{"formula": "In3Ga2P2Sb3", "sg": "Cm, No. 8", "case": "neutral Ga-on-P antisite (Ga(P)) (next to 4 In), 30-atom supercell", "xc": "PBEsol", "remark": "doubtful: the moment doesn't fit the electron count, so bands are partly filled on this k-mesh", "computed E_gap (HOMO-LUMO) [eV]": 0.000}
{"formula": "Sn3Ge4Se2Te5", "sg": "Cm", "xc": "r²SCAN", "computed E_gap (HOMO-LUMO) [eV]": 0.164}
{"formula": "cadmium diarsenide", "sg": "I4122, No. 98", "case": "Cd-site Bi (Bi(Cd)), substitution level 1/8", "xc": "PBEsol", "computed E_gap (HOMO-LUMO) [eV]": 0.000}
{"formula": "fergusonite gadolinium niobate", "case": "O-site N (N(O)) (3-fold site), substitution level 1/16", "xc": "HSE06", "computed E_gap (HOMO-LUMO) [eV]": 2.228, "maximum spin magnetic moment on a single atom [μ_B]": 6.844}
{"formula": "HfZr3S6Se2", "sg": "P2/m, No. 10", "case": "Zr-site Ta (Ta(Zr)) (site 3 of 3), substitution level 1/6", "xc": "HSE06+D3(BJ)", "computed E_gap (HOMO-LUMO) [eV]": 0.000}
{"formula": "SrCaAg2As2", "sg": "P-3m1, No. 164", "xc": "LDA", "computed E_gap (HOMO-LUMO) [eV]": 0.000}
{"formula": "Cd2In2O5", "sg": "R3m, No. 160", "case": "neutral O vacancy defect (Vac(O)) (site 4 of 5), 36-atom supercell", "xc": "r²SCAN", "computed E_gap (HOMO-LUMO) [eV]": 0.124}
{"formula": "Al3B2As5", "sg": "Cm, No. 8", "case": "neutral As vacancy defect (Vac(As)) (next to 1 B), 30-atom supercell", "xc": "r2SCAN+rVV10", "computed E_gap (HOMO-LUMO) [eV]": 0.043}